First-principles data

Compound, System, Functional, Remark, Binding energy against the free atom (positive if bound) [eV]
single Mo adatom on α-cristobalite SiO2(101) with 4.9 NH2 per nm², unreacted adsorbed state, HSE06+D3(BJ)//r2SCAN+rVV10, "the same calculation in r2SCAN+rVV10 missed its lab check; the program warned about an electronic state; the surface is metastable, as it has a lower form", 0.67
"a single W adatom on bare cubic TaN(100), distorted", unreacted with the surface, GGA-PBEsol, "the same calculation in r2SCAN+rVV10 missed its lab check; rests on an intact structure that is metastable against reacting with the surface; a soft, vacancy-free slab, unlike the real crystal", 5.08
"Ru adatom on bare TiN(111), Ti-terminated", unreacted adsorbed state, r2SCAN+rVV10, this method missed its lab check; the program warned about an electronic state; the slab's magnetism may be an artefact, 6.33
single iridium adatom on the hydrogen-terminated (110) surface of silicon (one hydrogen atom per top-layer atom), adsorbate–surface reactions permitted, rev-vdW-DF2, "the same calculation in r2SCAN+rVV10 missed its lab check; it reacts with the surface, and a lower structure may well be missing", 5.61
lone copper adatom on Cu(100), unreacted adsorbed state, GGA-PBEsol, the same calculation in r2SCAN+rVV10 missed its lab check, 3.36
Au adatom on single-layer 1T-HfS₂, unreacted adsorbed state, HSE06+D3(BJ)//r2SCAN+rVV10, the same calculation in r2SCAN+rVV10 missed its lab check; rests on an intact structure that is metastable against reacting with the surface; the program warned about an electronic state, 1.05
a single Pd adatom on bare GaN(10-10), unreacted with the surface, HSE06+D3(BJ)//r2SCAN+rVV10, the same calculation in r2SCAN+rVV10 missed its lab check, 2.52
single Ag atom adsorbed on Pt(111), unreacted adsorbed state, RPBE, the same calculation in r2SCAN+rVV10 missed its lab check, 2.11
"single In adatom on hydroxylated α-Al2O3(0001), with 15.3 bridging OH per nm²", unreacted adsorbed state, rev-vdW-DF2, the same calculation in r2SCAN+rVV10 missed its lab check, 0.88
"W/Ru(0001) (single adatom, 1 ML H in fcc hollows)", adsorbate–surface reactions permitted, RPBE, "the same calculation in r2SCAN+rVV10 missed its lab check; it reacts with the surface, and a lower structure may well be missing", 4.79
isolated Cu adatom on single-layer MoTe₂, unreacted adsorbed state, HSE06+D3(BJ)//r2SCAN+rVV10, the same calculation in r2SCAN+rVV10 missed its lab check, 1.62
a single W adatom on monolayer 1T-PtSe2, including any reaction with the surface, r2SCAN+rVV10, this method missed its lab check; includes a reaction with the surface, 6.55
"single Al_ad on bare, dimerized Ge(100) (buckled, p(2×2))", unreacted adsorbed state, rev-vdW-DF2, the same calculation in r2SCAN+rVV10 missed its lab check, 2.63
a single Rh adatom on W(110), unreacted with the surface, RPBE, the same calculation in r2SCAN+rVV10 missed its lab check, 5.75
a single Al adatom on Ir(111), unreacted with the surface, RPBE, the same calculation in r2SCAN+rVV10 missed its lab check, 3.94
isolated Au adatom on single-layer WS₂, unreacted adsorbed state, GGA-PBEsol, the same calculation in r2SCAN+rVV10 missed its lab check, 0.91
"Ta/RuO₂(110) (single adatom, bare surface)", adsorbate–surface reactions permitted, GGA-PBEsol, "the same calculation in r2SCAN+rVV10 missed its lab check; it reacts with the surface, and a lower structure may well be missing; the slab's magnetism may be an artefact", 11.95
single Cu atom adsorbed on Al(111), unreacted adsorbed state, GGA-PBEsol, the same calculation in r2SCAN+rVV10 missed its lab check, 3.16
a single Pt adatom on monolayer MoS2, unreacted with the surface, GGA-PBEsol, the same calculation in r2SCAN+rVV10 missed its lab check; the program warned about an electronic state, 3.61
atomic Au on single-layer graphene (isolated adatom), unreacted adsorbed state, GGA-PBEsol, the same calculation in r2SCAN+rVV10 missed its lab check, 0.41
single Al atom adsorbed on Ag(111), unreacted adsorbed state, GGA-PBEsol, the same calculation in r2SCAN+rVV10 missed its lab check, 2.90
"Rh adatom on bare WC(0001), W-terminated", unreacted adsorbed state, r2SCAN+rVV10, this method missed its lab check, 5.87
a single Pt adatom on monolayer 1T-SnS2, including any reaction with the surface, GGA-PBEsol, "the same calculation in r2SCAN+rVV10 missed its lab check; it reacts with the surface, and a lower structure may well be missing; the program warned about an electronic state", 5.59
"single Cu adatom on 4H-SiC(0001), with one H on each top Si atom", unreacted adsorbed state, rev-vdW-DF2, the same calculation in r2SCAN+rVV10 missed its lab check, 0.50
single In adatom on monolayer h-BN, unreacted adsorbed state, r2SCAN+rVV10, this method missed its lab check, 0.32
single Ta atom adsorbed on Co(0001), unreacted adsorbed state, RPBE, the same calculation in r2SCAN+rVV10 missed its lab check, 6.01
"a single Cu adatom on hydroxylated monoclinic HfO2(-111), with 2.3 terminal OH and 2.3 bridging OH per nm²", unreacted with the surface, rev-vdW-DF2, the same calculation in r2SCAN+rVV10 missed its lab check, 1.07
a single Ru adatom on Ti(0001), unreacted with the surface, RPBE, the same calculation in r2SCAN+rVV10 missed its lab check; the slab's magnetism may be an artefact, 6.37
a single Pt adatom on bare wurtzite ZnO(10-10), unreacted with the surface, rev-vdW-DF2, the same calculation in r2SCAN+rVV10 missed its lab check; the program warned about an electronic state, 3.02
single Ru adatom on bare bixbyite In2O3(111), adsorbate–surface reactions permitted, GGA-PBEsol, "the same calculation in r2SCAN+rVV10 missed its lab check; it reacts with the surface, and a lower structure may well be missing", 4.84
isolated Mn adatom on single-layer WSe₂, unreacted adsorbed state, GGA-PBEsol, the same calculation in r2SCAN+rVV10 missed its lab check, 0.80
isolated Co adatom on clean β-Si₃N₄(0001), unreacted adsorbed state, GGA-PBEsol, "the same calculation in r2SCAN+rVV10 missed its lab check; the surface is metastable, as it has a lower form", 5.12